1. KSbP₂O₈ (R3̄), oxygen-site arsenic (4-fold site), 1 out of 32: r²SCAN net spin moment of the cell 1 μB, largest spin moment on one atom 0.344 μB
2. ZrSHBr, neutral vacancy on the zirconium sublattice in a sheet, 48-site supercell: PBEsol net spin moment of the cell 2 μB, largest spin moment on one atom 0.103 μB
3. Ca₂Ni₂GaC(100) surface (Immm), 6.0 Å thick film: r²SCAN work function 3.73 eV
4. Rh₄Ni(001) surface (Immm), 6.6 Å thick film: r²SCAN (remark: doubtful) work function 4.75 eV
5. LaPSe (Pnma): r²SCAN formation energy -1.71 eV/atom
6. Li₂SiGe₃As₆ (P1): HSE06 formation energy -0.21 eV/atom
7. RuIrNi2Al4 (R-3m), neutral Ir vacancy, 32-atom cell, from the pure elements: r²SCAN+SOC formation energy 1.41 eV
8. Ni₃ZnAl₂(110) surface (P4/mmm), 8.1 Å thick film: r²SCAN work function 4.83 eV
9. In2PAs (P3m1), neutral As vacancy (site 1 of 4), 48-atom cell, from the pure elements: PBEsol (remark: doubtful) formation energy 2.27 eV
10. Ti₃MoRh₂ (P3̄m1), rhodium-site ruthenium (next to 8 Ti), 1 out of 12: BEEF-vdW (remark: doubtful: it includes the strain energy of another functional's geometry) substitution energy 0.16 eV
11. CuBO₂(110) surface (I4̄2d), 15.2 Å thick film: HSE06 computed band gap 2.96 eV
12. NbNi2Al (P63/mmc): r²SCAN density of states within about 0.4 eV of the Fermi level 0.523 states/eV per atom
13. nickel phosphorus triselenide (R3̄), two-dimensional crystal, 1-layer-thick film: HSE06+D3 (remark: not the ground state) largest spin moment on one atom 1.482 μB
14. InGaTe₃(001) surface (P2₁/c), 22.1 Å thick film: r²SCAN electron affinity 4.31 eV
15. Ca₂HfPbO₆ (P2₁/c): r²SCAN+rVV10 (remark: doubtful) hole mass (harmonic mean over directions) 1.259 m_e
16. LaRhNiAl2 (P4/nmm), (100) surface, 6.4 Å film: MACE-MPA-0 (machine-learned potential) surface energy 1.20 J/m2
17. PdAl (P2₁3), palladium-site magnesium, 25% Mg-doped: HSE06 density of states within about 0.4 eV of the Fermi level 0.214 states/eV per atom
18. Zr₂Nb₅C₃ (R3̄m), neutral vacancy on the zirconium sublattice, supercell size: 40 atoms, reference: pure elements: MACE-MPA-0 (machine-learned potential) formation energy 2.59 eV
19. Co2WSi2 (I4/mmm), (100) surface, 5.3 Å film: r²SCAN+rVV10 computed band gap 0.00 eV
20. Nb₄GeSe₈ (C2/m), two-dimensional crystal, N = 2 layers: rVV10 cleavage energy 0.54 J/m2
21. petedunnite (CaZnSi₂O₆): HSE06 computed widest gap near the Fermi level 6.149 eV, computed gap between filled and empty levels 6.149 eV
22. In₃GaAs₃Sb (Pmm2), neutral vacancy on the indium sublattice (next to 3 As and 1 Sb), supercell size: 32 atoms, reference: pure elements: HSE06 formation energy 2.47 eV
23. Ag7Cu (P4/mmm), (110) surface, 6.1 Å film: HSE06 work function 4.05 eV
24. Y₇Pd₂S₂(010) surface (Imm2), 7.4 Å thick film: HSE06 density of states within about 0.2 eV of the Fermi level 0.943 states/eV per atom
25. RaHfS₃ (Amm2), neutral interstitial oxygen, 30-site supercell: PBEsol largest shift of a host atom 0.540 Å
26. Ba₂GaSnAs(010) surface (P2₁/m), 9.2 Å thick film: WC ionization potential 2.72 eV
27. ScCrS₃ (R3̄), neutral scandium antisite on the chromium site, 30-site supercell: mBEEF net spin moment of the cell 15 μB, largest spin moment on one atom 3.033 μB
28. GaBN₂ (Amm2): RPA@r²SCAN formation energy -0.58 eV/atom
29. FePt₄Ni₇ (P1̄): MACE-MPA-0 (machine-learned potential) shear modulus (Hill average) 84.05 GPa, Young's modulus (Hill average) 223.1 GPa, Poisson's ratio (Hill average) 0.327, longitudinal speed of sound in a polycrystal 4.913 km/s, transverse speed of sound in a polycrystal 2.491 km/s, elastic Debye temperature 355.9 K
30. Pt₂B (P6₃/mmc): HSE06 density of states within about 0.4 eV of the Fermi level 0.419 states/eV per atom
31. Sc2Cu2In (P4/mbm): PBEsol (remark: doubtful: the k-mesh, or the interpolation on it, may be too coarse) density of states within about 0.4 eV of the Fermi level 0.683 states/eV per atom
32. chalcopyrite copper gallium ditelluride, gallium-site manganese, 1 out of 10: LDA (remark: doubtful: the moment doesn't fit the electron count, so bands are partly filled on this k-mesh) net spin moment of the cell 4.243 μB, largest spin moment on one atom 4.168 μB